First-principles data

| Formula | Space group | Theory | Result |
|---|---|---|---|
| TlMgVCl6 | C2/c, No. 15 | r²SCAN+U+rVV10 | hull distance 27 meV atom⁻¹; mass density 3.38 g/cm³; energy of formation including the spin-orbit interaction -1.613 eV per atom |
| HfTi2Ni3PdAs4 | Pm, No. 6 | r²SCAN | avg. Bader vol. (Hf) 13.1 Å^3; avg. Bader vol. (Ti) 10.4 Å^3; avg. Bader vol. (Ni) 12.6 Å^3; avg. Bader vol. (Pd) 18.4 Å^3; avg. Bader vol. (As) 20.1 Å^3 |
| Mg3Mn3O4(BO3)2 | P1, No. 1 | HSE06 | calculated direct band gap 2.04 eV |
| La4BiNTe | Cmcm, No. 63 | r²SCAN+rVV10 | N(E_F) 0.60 per eV per atom |